First-principles data

r²SCAN+rVV10 gives a ferroelectric o-phase (Pca21) HfO2 (001) layer between two grounded Pt (111) contacts (single-domain film of 8 cation layers, sharp interfaces, fcc Pt electrodes strained to the film lattice, P relative to cubic fluorite) (remark: not checked against measurements; the electrode is strained by up to 6.2%; an electrode reconstructed) a normal component of the electric field within the film (negative if directed against the polarisation) of 1.4 MV/cm.

non-spin-polarized r²SCAN+rVV10//rev-vdW-DF2 in VASP gives the dissociation of adsorbed CH2CCHC(CH2)OH into adsorbed CH2CCHC(CH2)O and H on Mo(111) (remark: the same calculation in rev-vdW-DF2 missed its lab check; these minima needn't be the lowest) a forward reaction barrier relative to the local minimum directly before the TS of 0.169 eV and an E_TS − E(local minimum just after the TS) of 1.361 eV.

HSE06 on r²SCAN geometries predicts that 4H-SiC (P63mc) with As on 2.08% of the Si sites (1.0×10²¹ cm⁻³) (periodic array of neutral dopants, site beside 4 C (quasi-cubic), at the undoped r2SCAN lattice, site symmetry 3m, no spin-orbit coupling) (remark: not checked against measurements; another form is close in energy, and other methods may prefer it) has an impurity scattering potential for electrons (rms matrix element times cell volume) at q = 1.18 Å⁻¹ and 0.00 eV from the conduction band edge of 20 eV Å³.

r²SCAN gives Ge on Y's site in cubic Y2O3 (Ia-3) (charge -1, on the Y site with 6 O at 2.28 Å, atom: Ge with 3 O at 2.01 to 2.06 Å, part of the defect) a ground-state partial charge on germanium from Bader analysis of 1.28 e.

r²SCAN gives the β polymorph of Ga2O3 (C2/m) with 6.3×10²⁰ germanium atoms per cm³ in place of 1.67% of its gallium atoms (dopants: neutral and periodic, site neighbors: 4 O, lattice: undoped r2SCAN, site symmetry: m, SOC: off) (remark: not checked against measurements; another form is close in energy, and other methods may prefer it) a shift of the valence band maximum on doping, referenced to the host atomic cores of -0.022 eV, a spectral weight P_Km(k) of the valence band edge state of 98 %, a Ge character at the top of the valence band of 0.0 %, a doping-induced conduction band edge shift (aligned at the host cores) of -0.072 eV, an unfolded spectral weight of the conduction band minimum of 99 % and a percentage contribution of germanium to the conduction band minimum (CBM) of 1.7 %.

r²SCAN+rVV10 predicts that the removal of one surface atom as InH(g) on H-covered InP(110) at a coverage of 2.7 H atoms/nm², starting from the clean surface (1.47 nm² surface cell) (remark: not checked against measurements; an upper bound) has a lowest removal energy found among the sites, with any ligands supplied by the surface of 4.06 eV.

DLPNO-CCSD(T)/CBS//B3LYP-D4 plus ωB97M-V/SMD solvation with no outer waters predicts that the aqueous equilibrium [GaCl2(H2O)4]⁺ + Cl⁻ ⇌ [GaCl3(H2O)] + 3 H2O (remark: the same calculation in ωB97M-V/SMD missed its lab check; the method's mean absolute error on like measurements is 9.5 log units) has a common logarithm of the equilibrium binding constant at 25 °C of 15.2.

DD-RSH-CAM gives Sb replacing Te in ZnTe (F-43m) (remark: a lower state may be missing; a charge may not be stable; a further charge may be stable; this method missed its lab check) a highest stable charge q of 1 e.

scalar-relativistic r²SCAN predicts that an isolated system of one neutral chromium atom and one neutral lutetium atom (for the lowest-energy unrestricted determinant found) has a twice the total spin projection (2S_z) at 0.7 Å of 1, a twice the total spin projection (2S_z) at 0.8 Å of 1, a twice the total spin projection (2S_z) at 0.9 Å of 1, a twice the total spin projection (2S_z) at 1 Å of 1, a twice the total spin projection (2S_z) at 1.1 Å of 1 and a twice the total spin projection (2S_z) at 1.2 Å of 1.

r²SCAN+rVV10 predicts that adsorbed W cluster of size n = 4 on W(110) (most favorable stacked or standing-up configuration) has a shortest W-W distance in the cluster of 2.38 Å, a shortest distance to a surface W atom of 2.52 Å, a net atomic charge summed over the cluster, Bader method of 0.01 e, a net spin magnetisation of the cluster by Hirshfeld partitioning of 0.0 Bohr magnetons and a binding energy of the cluster to the surface, relative to the free cluster in the same frozen geometry (positive if bound) of 15.62 eV.

RPBE-D3//r²SCAN+rVV10 gives Hf(NMe2)4 adsorbed on hydroxylated wurtzite ZnO(0001), with 5.6 bridging OH per nm² (undissociated, 0.92 molecules/nm²) (remark: not checked against measurements; the slab has an unscreened polarization field; a bond of the surface opens) an adsorbate binding energy E_b (more negative = stronger binding) of -3.31 eV.

ωB97M-V//ωB97X-D3(BJ) predicts that the gas-phase dissociation GeH⁺ → Ge + H⁺ (remark: not checked against measurements; an atom's spin-orbit lowering may be too small) has a fragmentation energy at 0 K of 8.58 eV.

scalar-relativistic r²SCAN predicts that an isolated system of one neutral fluorine atom and one neutral rubidium atom (lowest electronic state identified) has an ε_HOMO(R = 0.15 Å) of -4.28 eV, an ε_HOMO(R = 0.2 Å) of -4.19 eV, an ε_HOMO(R = 0.25 Å) of -4.26 eV, an ε_HOMO(R = 0.3 Å) of -3.66 eV, an ε_HOMO(R = 0.35 Å) of -4.26 eV and an ε_HOMO(R = 0.4 Å) of -4.48 eV.

r²SCAN with a full core hole gives an O atom (neighbours Zn at 1.93 Å (which has 4 O), Zn at 1.94 Å (4 O), In at 2.01 Å (5 O), Zn at 2.16 Å (5 O)) in amorphous phase of In-Ga-Zn-O with 4:1:1 cation stoichiometry (pristine, quenched model 1, 1 eV broadening, energies calibrated against the measured ZnO peak) (remark: not checked against measurements; a learned potential made the glass) an O K-edge absorption cross section at the 1st of 3 peaks of 1.04 Mb, a maximum cross-section σ_max of O K-edge absorption peak 2 of 3 of 0.74 Mb and an O K-edge XANES peak cross-section (peak 3 of 3) of 0.72 Mb.

rev-vdW-DF2 predicts that cyclo[CCCH2CH2CH(O)CHCH2CH2] adsorbed on Ir(211) (remark: this method missed its lab check) has a formation energy taking H2O(g), CH4(g) and H2(g) as reference states of 5.92 eV.

rev-vdW-DF2//r²SCAN+rVV10 predicts that the removal of one surface atom as CF4(g) on 4H-SiC(0001), with one H on each top Si atom, after replacing 6.1 H per nm² by F (0.98 nm² surface cell) (remark: not checked against measurements; an upper bound; on the hexagonally stacked one of this polytype's two terraces) has a lowest removal energy found among the sites, with any ligands supplied by the surface of 15.58 eV.